First-principles data

At the LC-ωPBE-D3(BJ)/SMD//B3LYP-D4 level, the aqueous cleavage of the Si-N bond of Si(NH2)3-NHSiF3 (a cluster model of silicon nitride) by water (helped by H3PO4) (3 further explicit waters, etchant at 1 mol/L, associative path) (remark: this method missed its lab check; in ωB97M-V/SMD it lies below a neighboring minimum, so is no barrier from that side) shows a Gibbs energy of the second transition state relative to the separated reactants (H transfer, 25 °C) of -19.0 kJ/mol, a Gibbs energy of the third transition state relative to the separated reactants (2 H transfers, 25 °C) of -19.9 kJ/mol, a Gibbs energy of the fourth transition state relative to the separated reactants (H transfer, 25 °C) of -12.1 kJ/mol and a Gibbs energy of the fifth transition state relative to the separated reactants (H transfer, 25 °C) of -13.4 kJ/mol. At the DFT-r2SCAN level, the complex formed by a carbon dopant on an oxygen site and an aluminum dopant on a zirconium site in monoclinic zirconium dioxide (charge +3, at a 3-fold site of O, C1 symmetry, local vibrational mode: the highest of 3, mainly a stretch of O-C) shows a share of the mode's kinetic energy (on the defect's C) of 0.61 and a share of the mode's kinetic energy (on an O 1.27 Å from the defect's C) of 0.37. At the DLPNO-CCSD(T)/CBS//B3LYP-D4 plus ωB97M-V/SMD solvation level, the hydrolysis of the Si–Cl bond of SiCl(OH)₂-Cl in water (associative route in pure H₂O, 3 explicit waters in addition to the reactants) (remark: this method missed its lab check) shows a Gibbs energy barrier at 25 °C (largest rise from the reactants or any minimum reached first) of 38.4 kJ/mol and a log10 of the Eyring rate per bond in s⁻¹ (25 °C, in pure water) of 6.1. At the PBE0-D3(BJ)//ωB97X-D3(BJ) level, the process e⁻ + Zr(SiH₃)₄ → Zr(SiH₃)₃ + SiH₃⁻ (dissociative attachment, gas phase) (remark: not checked against measurements) shows a thermochemical threshold energy at 0 K of 0.96 eV. At the DFT-HSE06 level, a Ga atom (bonded to 4 As at 2.44 to 2.46 Å; 7.1 Å into the GaAs from the interface) in a stack of HfO2 on GaAs(110) (remark: one small model of the interface) shows an intrinsic-atomic-orbital (IAO) charge of Ga (ground state) of 0.08 e. At the DFT-HSE06 level, Si dangling bond with two Si and one O back bonds near the interface of Si(001) with a HfO₂/SiO₂ stack (0.6 Å into the Si from interface 1, the upper (001) face of Si against SiO2, total charge 0, reaction: Si-H + H′2 → Si-H′ + HH′) (remark: one path at one site in one model; this method missed its lab check) shows a reaction energy (final less initial state) of -0.42 eV. At the DFT (LDA) level, rock salt Ga0.75Sc0.25N with Al on 33.3% of the cation sites (stress-free, one quasi-random Ga20Al16Sc12N48 cell) shows a lattice constant a of 4.204 Å. At the PW6B95-D3(BJ)//ωB97X-D3(BJ) level, the gas-phase oxidative addition CoCp(CO) + CH3OH → CoH(CH3O)Cp(CO) (remark: the same calculation in ωB97M-V missed its lab check on transition metals' reaction enthalpies) shows a reaction enthalpy at 298 K of 57.7 kJ/mol. According to r2SCAN with HSE06 band edges, a gallium dopant on an aluminum site in α-aluminium fluoride in R-3c (under the most favourable growth conditions for the dopant, Δμ_Ga = 0 eV and Δμ_Al = -3.87 eV relative to the elemental phases) (remark: an unsure finite-size correction; not checked against measurements) has a formation energy with Fermi level at valence band top (charge -2) of 19.27 eV. At the DFT-r2SCAN level, a C dangling bond (backed by three Si) near the interface of Al2O3 on 4H-SiC(0001) (1.0 Å into the 4H-SiC from interface 2, the C face, (000-1), of 4H-SiC against Al2O3, total charge 0, reaction: among the atoms of C• + H2, a step that breaks C-H and Al-H and forms C-H, Al-H and Al-H) (remark: one path at one site in one model; an end point may not be fully relaxed; the path dips below its start; the same calculation in HSE06 missed its lab check) shows a reaction energy (final less initial state) of -0.65 eV. According to transition-state theory on r2SCAN+rVV10, the reaction O-AlCl2* + H2O → O-AlCl(OH)* + HCl (co-reactant's ligand exchange; following O-H* + AlCl3 → O-AlCl2* + HCl; the grafted Al is bonded to one O and one OH of the surface) on OH-terminated α-cristobalite SiO₂(101), 4.9 single SiOH/nm² (1.63 nm² surface cell) (remark: this method missed its lab check on barriers; a higher saddle may lie on the way; the products lie above the transition state) has a log10 of the rate of crossing the barrier in s⁻¹ (from the gas at 1 Torr, per free site, 200 °C) of 0.2, a log10 of the rate of crossing the barrier in s⁻¹ (from the gas at 1 Torr, per free site, 300 °C) of 0.5, a log10 of the rate of crossing the barrier in s⁻¹ (from the gas at 1 Torr, per free site, 400 °C) of 0.7, a log10 of the rate constant of crossing the barrier in s⁻¹ (from the adsorbed state, 100 °C) of -2.5, a log10 of the rate constant of crossing the barrier in s⁻¹ (from the adsorbed state, 200 °C) of 0.7 and a log10 of the rate constant of crossing the barrier in s⁻¹ (from the adsorbed state, 300 °C) of 2.7. At the HISS level, the nitrogen self-interstitial in β-silicon nitride in P6₃/m (net magnetization 1 μB (q = -2), 0 μB (q = -3), metastable geometry for q = -3) (remark: one charge is never the lowest (negative U)) shows a mass-weighted displacement ΔQ between the charge states (-2/-3) of 1.55 amu^½ Å and a largest displacement of an atom between the charge states (-2/-3) of 0.22 Å. At the RPBE//rev-vdW-DF2 level, the reaction SiH4* + F* → SiH3* + HF* on Si-terminated Mo3Si(110) (remark: not checked against measurements) shows a reaction energy (each species adsorbed separately) of 1.16 eV. At the PBEsol ΔSCF on r2SCAN+rVV10 geometries level, a C atom (bonded to 3 H and O; one of 4 alike) of intact adsorbed Ti(OMe)4 on clean Si(100)-p(2×2) with buckled dimers (adsorbed at a surface density of 0.85 × 10¹⁴ per cm²) (remark: its lab check passed, but had no case like this; less sure, as electrons probably drifted into a level that the hole pulls down) shows a core-level C 1s binding energy (from the vacuum level of the adsorbate-free surface, calibrated to one measured line) of 291.75 eV. According to LAK on r2SCAN geometries, the O atom (of those within 4 Å) whose 1s level changes most at an O vacancy (charge +2) in amorphous In-Ga-Zn oxide (In:Ga:Zn = 1:2:1) (remark: such values missed their lab check; a learned potential made the glass; some sites include a lasting rearrangement of the glass) has a size of the quadrupole coupling C_Q of ¹⁷O (mean over 16 sites) of 3.87 MHz, a size of the quadrupole coupling C_Q of ¹⁷O (lowest of 16 sites) of 1.75 MHz, a size of the quadrupole coupling C_Q of ¹⁷O (highest of 16 sites) of 5.66 MHz and a scatter (1σ) of the size of the quadrupole coupling C_Q of ¹⁷O (over 16 sites) of 1.25 MHz. At the rev-vdW-DF2//r2SCAN+rVV10 level, the reaction O-H* + Ti(NMe2)4 → O-Ti(NMe2)3* + HNMe2 (Ti(NMe2)4 = tetrakis(dimethylamido)titanium) at a full inhibitor layer of acetic acid (bound by AcOH + OH* → C2H3O2* + H2O; 4.1 per nm²), less one molecule per cell, on amorphous TiO₂ with 4.1 OH/nm² (1.46 nm² supercell) (remark: not checked against measurements; one patch of a glass that a learned potential made) shows a reaction energy (from the separated reactants to the adsorbed products) of -2.03 eV and a reaction energy (from the separated reactants to the separated products) of -1.55 eV. At the CCSD(T)//ωB97X-D3(BJ) level, gaseous AgCl (name: silver monochloride) (remark: not checked against measurements) shows an adiabatic ionization energy of 9.92 eV, a vertical electron affinity of 1.47 eV, an adiabatic electron affinity of 1.55 eV and an anion vertical detachment energy of 1.69 eV. At the r2SCAN+rVV10 level, the reaction O-H* + GaEt3 → O-GaEt2* + C2H6 (first ligand exchange) on hydroxylated monoclinic HfO₂(-111) surface with terminal and bridging OH densities of 2.3 and 2.3 nm⁻², respectively (1.31 nm² surface cell) shows a zero-point correction to the adsorption energy before reaction of 0.00 eV. At the DFT-r2SCAN level, cubic ruthenium aluminide (310) in Pm-3m (slab thickness 16.0 Å, 1×1 surface unit cell, geometry optimized, interplanar distance at the cut 0.94 Å, mixed Ru/Al termination on both faces, Al at depth 0.05 Å from the uppermost atom) (remark: r2SCAN probably overstates the clean faces' magnetism) shows an outward displacement from the bulk site of -0.19 Å, a lateral displacement from the bulk site of 0.23 Å, a Bader charge of 1.50 e, a shortest Al-Ru distance of 2.464 Å and an atomic magnetic moment of 0.01 μB. At the DFT-PBEsol level, wz-GaN with a cation-site Sc concentration of 41.7% ((0001) film, εxx = εyy = -1%, single SQS cell (Ga₂₈Sc₂₀N₄₈), single ferroelectric domain) (remark: the same calculation in r2SCAN+rVV10 missed its lab check) shows a piezoelectric constant d33,f of a clamped film (along its normal) of 7.14 pm/V. According to harmonic transition-state theory on rev-vdW-DF2, CH₂C* → CH₂* + C* on Al-terminated Al₃Ti(110) (remark: this method missed its lab check on barriers; the saddle has no imaginary mode on a rigid slab) has a log10 of the forward rate constant in s⁻¹ (200 °C) of -2.0, a log10 of the forward rate constant in s⁻¹ (300 °C) of 0.7, a log10 of the forward rate constant in s⁻¹ (400 °C) of 2.6 and a log10 of the backward rate constant in s⁻¹ (300 °C, per site at unit coverages) of 5.6. According to PBEsol ΔSCF on r2SCAN+rVV10 geometries, a surface Ge atom (bonded to 3 Ge, and to N of the adsorbate; 0.6 Å below the adsorbate-free surface's top heavy atom) beside reacted NF3 (split into F2N (on Ge) and F (on Ge)) on clean Ge(100)-p(2×2) with buckled dimers (adsorbed at a surface density of 0.78 × 10¹⁴ per cm²) (remark: a 3p hole stands in for the 3d one; other products may be lower) has a core-level Ge 3d5/2 binding energy (from the vacuum level of the adsorbate-free surface, calibrated to one measured line) of 34.05 eV and a core-level Ge 3d5/2 binding-energy shift (relative to the substrate's own line) of 0.23 eV. According to r2SCAN+rVV10, one copper atom on an unsupported 1H-WS₂ monolayer with two neighbouring sulfur vacancies on the upper side (at the first-order saddle point of the penetration path) has a height above the sheet's mid-plane of -0.21 Å, a Bader charge of Cu of 0.00 e, a Hirshfeld moment of Cu of 0.12 μB, a net spin moment of 1 μB, a shortest Cu-S distance of 2.19 Å and a shortest Cu-W distance of 2.33 Å. According to ωB97M-V//ωB97X-D3(BJ), gaseous CoCl(OH)⁻ (anion of: chloro(hydroxo)cobalt) has a ground-state spin multiplicity of 3.